DFT results

C10H8ClMnN3O2 [P-1], (100) surface, ending in 2 H over H by r2SCAN+rVV10 -> E_surf 0.1 J/m^2